Simulation summary

When sulfur incorporated on the nitrogen sublattice (site 2 of 3) in Hf3CN2 (No. 10) (1 in every 8 substituted) is calculated with r²SCAN, the substitution energy is 2.8 eV.
When ordered In0.5Ga0.5AlO3 (No. 8) is calculated with PBE, the density is 4.969 g/cm³, the mean distance to the nearest neighbour is 1.866 Å, the lattice constant a is 12.51 Å, the lattice constant b is 3.103 Å, the lattice constant c is 5.904 Å and the β of the conventional cell is 102.8 °.